First-principles data

We ran PET-OMat-S (machine-learned potential) on Ni3Fe in R-3m (+1.5% biaxial strain in the (0001) plane) and found that its strain energy per atom is 5.888 meV/atom and its direction-averaged in-plane stress σ_ip (positive for tension) is 5.502 GPa.
We ran PBE on elpasolite CLYC (uniaxial [001] strain of -0.8%) and found that its strain energy per atom is 0.113 meV/atom and its uniaxial stress σ (positive in tension) is -0.124 GPa.
When Fe3CoMnNi in P4mm (+1.2% shear strain between [001] and [110]) is calculated with MEAM (force field), the strain energy per atom is 0.393 meV/atom and the shearing stress (τ) is 0.904 GPa.
When ordered In₀.₄Ga₀.₂Al₀.₄As in R3m (-1% isotropic strain within the (112̄0) plane) is calculated with PBE+D3(BJ), the strain energy per atom is 2.010 meV/atom and the direction-averaged in-plane stress σ_ip (positive for tension) is -1.300 GPa.
We ran MACE-MPA-0 (machine-learned potential) on TiO2-II in Pbcn (+1.6% uniaxial strain along [001], other dimensions held) and found that its strain energy per atom is 2.780 meV/atom and its uniaxial stress σ (positive in tension) is 5.232 GPa.
We ran TPSS on SnPbSeTe in R3m (-3.6% isotropic strain within the (0001) plane) and found that its strain energy per atom is 17.09 meV/atom and its direction-averaged in-plane stress σ_ip (positive for tension) is -2.418 GPa.
We ran PBE on a two-dimensional crystal of ordered GeS₀.₅Se₀.₅ (biaxial strain ε_∥ = +2.4%) and found that its strain energy per atom is 6.267 meV/atom and its mean normal membrane stress (tension positive) is 1.017 N/m.
We ran MACE-MPA-0+D3(BJ) (machine-learned potential) on HfZrO4 in Pc (+0.5% uniaxial strain along [100]) and found that its strain energy per atom is 0.183 meV/atom and its uniaxial stress σ (positive in tension) is 0.996 GPa.
When bismuth telluride in R3̄m (+1% isotropic strain within the (0001) plane) is calculated with PBE+D3(BJ), the strain energy per atom is 1.163 meV/atom and the direction-averaged in-plane stress σ_ip (positive for tension) is 0.615 GPa.
We ran LDA on Mo2SSe2Te in P3m1 (+4.5% shear strain between [11-20] and [0001]) and found that its strain energy per atom is 2.475 meV/atom and its shearing stress (τ) is 0.834 GPa.
When zirconium silicon telluride in P4/nmm ((100) biaxial strain, ε_∥ = +1%, ε_⊥ = 0) is calculated with PET-OMat-S+D3(BJ) (machine-learned potential), the strain energy per atom is 2.945 meV/atom and the direction-averaged in-plane stress σ_ip (positive for tension) is 2.196 GPa.
When ordered In₀.₂Ga₀.₈As₀.₄Sb₀.₆ in I4̄m2 (+2.4% isotropic strain within the (001) plane) is calculated with PBEsol (remark: doubtful), the strain energy per atom is 7.395 meV/atom.
We ran PBEsol on Cd₂PI in R3m (+3% axial strain along [11̄00] at fixed cross-section) and found that its strain energy per atom is 5.433 meV/atom and its uniaxial stress σ (positive in tension) is 1.975 GPa.
When Zn₅MgO₆ in Cm (-2.4% isotropic strain within the (001) plane) is calculated with SevenNet-0 (machine-learned potential), the strain energy per atom is 9.670 meV/atom and the direction-averaged in-plane stress σ_ip (positive for tension) is -5.316 GPa.
We ran PBEsol on ordered PbHf₀.₅Zr₀.₅O₃ in R3m (uniaxial [112̄0] strain of +1%) and found that its strain energy per atom is 0.758 meV/atom and its uniaxial stress σ (positive in tension) is 1.847 GPa.
We ran PET-OMat-S (machine-learned potential) on ordered Ge₀.₂₅Si₀.₇₅O₂ in P3 (uniaxial [11̄00] strain of -1.5%) and found that its strain energy per atom is -8.021 meV/atom and its uniaxial stress σ (positive in tension) is -1.096 GPa.
When VLaLiAs₂ in Pmmm ((100) biaxial strain, ε_∥ = +3.6%, ε_⊥ = 0) is calculated with PBEsol (remark: doubtful), the strain energy per atom is 21.98 meV/atom.
When tetragonal scheelite bismuth vanadate (uniaxial [110] strain of +1.5%) is calculated with PBEsol, the strain energy per atom is 1.230 meV/atom and the uniaxial stress σ (positive in tension) is 2.219 GPa.
When γ-magnesium orthosilicate (+2% axial strain along [001] at fixed cross-section) is calculated with PBEsol, the strain energy per atom is 3.370 meV/atom and the uniaxial stress σ (positive in tension) is 6.056 GPa.
We ran PBEsol+D3(BJ) on ordered Ga₁.₅Al₀.₅NP in Cmm2 ((001) biaxial strain, ε_∥ = +3.6%, ε_⊥ = 0) and found that its strain energy per atom is 30.96 meV/atom and its direction-averaged in-plane stress σ_ip (positive for tension) is 8.437 GPa.
We ran PBEsol on SnGeSb₂Te₅ in Cm ((010) biaxial strain, ε_∥ = +2%, ε_⊥ = 0) (remark: doubtful) and found that its strain energy per atom is 6.061 meV/atom.
When manganese metastannate in R3c (-4.5% isotropic strain within the (0001) plane) is calculated with rigid-ion Morse (force field), the strain energy per atom is 45.73 meV/atom and the direction-averaged in-plane stress σ_ip (positive for tension) is -14.32 GPa.
We ran Stillinger-Weber (force field) on Hg₂CdS₃ in Cm (-1% isotropic strain within the (100) plane) and found that its strain energy per atom is 1.945 meV/atom and its direction-averaged in-plane stress σ_ip (positive for tension) is -1.260 GPa.
When α-LiH₂N ((110) biaxial strain, ε_∥ = -4.5%, ε_⊥ = 0) is calculated with r2SCAN, the strain energy per atom is 8.268 meV/atom and the direction-averaged in-plane stress σ_ip (positive for tension) is -4.158 GPa.
When NiCoVSi₆ in I4mm (+2% isotropic strain within the (001) plane) is calculated with MACE-MPA-0 (machine-learned potential), the strain energy per atom is 4.920 meV/atom and the direction-averaged in-plane stress σ_ip (positive for tension) is 2.954 GPa.
We ran GFN1-xTB (tight binding) on GeSi₂N₄ in Cc (+0.5% isotropic strain within the (010) plane) and found that its strain energy per atom is 0.549 meV/atom and its direction-averaged in-plane stress σ_ip (positive for tension) is 1.660 GPa.
We ran PET-OMat-S (machine-learned potential) on Zn5Ge in R32 (+1.5% biaxial strain in the (0001) plane) (remark: doubtful: it relaxed to a cell whose proportions differ from the given one's by over 8%) and found that its strain energy per atom is 0.806 meV/atom and its direction-averaged in-plane stress σ_ip (positive for tension) is 0.478 GPa.
We ran PET-OMat-S (machine-learned potential) on Co₃Pt₂Fe₃ in P4̄m2 (-0.5% isotropic strain within the (001) plane) and found that its strain energy per atom is 0.445 meV/atom and its direction-averaged in-plane stress σ_ip (positive for tension) is -1.151 GPa.
When SiO2 in P6422 (+1% uniaxial strain along [11-20], other dimensions held) is calculated with Tersoff (force field), the strain energy per atom is 0.679 meV/atom and the uniaxial stress σ (positive in tension) is 1.526 GPa.
When AlB2P2As in Imm2 (-1% uniaxial strain along [010]) is calculated with PET-OMAD-S (machine-learned potential), the strain energy per atom is 0.858 meV/atom and the uniaxial stress σ (positive in tension) is -1.931 GPa.
When zinc-blende GaP in F-43m (+3% shear strain between [110] and [001]) is calculated with PET-MAD-S 1.6 (machine-learned potential), the strain energy per atom is 3.613 meV/atom and the shearing stress (τ) is 1.919 GPa.
When ordered In₀.₇₅Ga₀.₂₅Se in P3m1 (uniaxial [11̄00] strain of -2.4%) is calculated with PET-OMat-S+D3(BJ) (machine-learned potential), the strain energy per atom is 3.041 meV/atom and the uniaxial stress σ (positive in tension) is -1.450 GPa.